| Crystal | Symmetry | Case | Method | Remark | Result |
|---|---|---|---|---|---|
| Al3B3P4As2 | P3m1 | neutral As-on-B antisite (next to 3 As and 1 P), 48-atom cell, from the pure elements | DFT-LDA | doubtful: it includes the strain energy of another functional's geometry | formation energy E_f 1.4 eV |
| MnLi₂TeO₆ | C2, no. 5 | neutral O monovacancy (V_O) (site 3 of 3), 30-atom cell, from the pure elements | r2SCAN+rVV10 | doubtful: it includes the strain energy of another functional's geometry | formation energy E_f 2.6 eV |
| ZnGePAs | Cc | - | r2SCAN meta-GGA | - | volume per atom 21 Å3/atom |
| ordered Cd₀.₂₅Zn₀.₅Hg₀.₂₅S₀.₂₅Te₀.₇₅ | Amm2, no. 38 | - | r2SCAN meta-GGA | - | effective mass of electrons 0.10 m0 |